DFT results

trigonal Ni2Li13N5 [P-3m1, trigonal] / r²SCAN / mean atomic volume 10.8 Å³ per atom
K2ZnMnF6 [P4/mmm] / r2SCAN+U / mean atomic volume 14.0 Å³ per atom
tetragonal Ga2CaTe4 [P4/nbm, tetragonal] / r2SCAN+rVV10 / mean atomic volume 30.9 Å³ per atom
cubic RuTeSe [P2_13, cubic] / r²SCAN / mean atomic volume 20.0 Å³ per atom
orthorhombic ScCuSrS3 [Cmcm, orthorhombic] / HSEsol / mean atomic volume 19.4 Å³ per atom
monoclinic Cu3NaS2 [P2_1/m, monoclinic] / r²SCAN / mean atomic volume 23.4 Å³ per atom
cubic SnIrOsHf [F-43m, cubic] / GGA-PBE / mean atomic volume 17.4 Å³ per atom
monoclinic RhNi2Li3O6 [C2/m, monoclinic] / r²SCAN / mean atomic volume 8.7 Å³ per atom